Computed values

At the DFT-HSE06 level, MgCu2SiTe4 (I-42m, tetragonal) shows a calculated minimum direct band gap of 1.65 eV.
At the ensemble Monte Carlo (on r2SCAN's valleys corrected by HSE06) level, Zn4SeS3 (I-42m, tetragonal) shows a relative decrease in electron velocity between the peak-velocity field and twice that field of 32 %, an electron peak velocity v_peak of 1.84 10⁷ cm/s, a field E at which electron v_d reaches 90% of v_max of 46 kV/cm, a Monte Carlo electron mobility along the field of 540 cm² V⁻¹ s⁻¹, a threshold field E_th for peak electron velocity of 59 kV/cm and an average electron energy at 100 kV/cm of 0.866 eV.
At the r2SCAN+rVV10 level, SnCa3Te4 (Pm-3m, cubic) shows a magnetization M of 0.00 μ_B/atom.
At the DFT-r2SCAN level, LaHfO2N oxynitride perovskite shows a ρ of 8.73 g/cc, an energy relative to competing phases of 9 meV per atom and a cohesive energy of 7.25 eV per atom.
At the DFT-r2SCAN level, Fe2CoTeSe2 (Pmmn, orthorhombic) shows a magnetization M of 0.00 μ_B/atom.
According to DFT-r2SCAN, the (21-32) surface of Zr5Al3C (P63/mcm) has a surface energy per unit area of 1.94 J m-2.
According to r2SCAN+rVV10, from the Fermi surface, NiAs-type PtBi (P63/mmc) has a directionally averaged Drude plasma energy of 7.27 eV.
According to DFT (LDA), ErHg2In (Fm-3m) has a ρ of 13.05 g/cc and a density of states at the Fermi level of 0.22 per eV per atom.
According to HSE06+D3, SrCa2H6 (P-3m1) has an average volume per atom of 13.7 A^3/atom.
At the r2SCAN+rVV10 level, the (3 1 0) face of Y3Te4 (Pm-3m, cubic) shows a surface energy per unit area of 0.69 J m-2.
According to r2SCAN+rVV10, the (1 0 2) face of SrBaPH (P21/c, monoclinic) has an ionisation energy of 2.89 eV.
According to DFT-r2SCAN, defect chalcopyrite cadmium thioaluminate (I-4, tetragonal) has a magnetization M of 0.00 μ_B/atom.